{"formula": "FeCoSi4", "sg": "R-3m", "xc": "DFT-r2SCAN", "remark": "the magnetic order is undecided", "net magnetization [μB per atom]": 0.00}
{"formula": "AgZnInF6", "sg": "R3", "xc": "r²SCAN+rVV10", "net magnetization [μB per atom]": 0.00}
{"formula": "WTa₂ZrTl₂O₁₁", "sg": "C2/c", "xc": "DFT-r2SCAN", "net magnetization [μB per atom]": 0.00}
{"formula": "monazite-type VNdO₄", "xc": "DFT-r2SCAN", "remark": "4f moments left out", "net magnetization [μB per atom]": 0.00}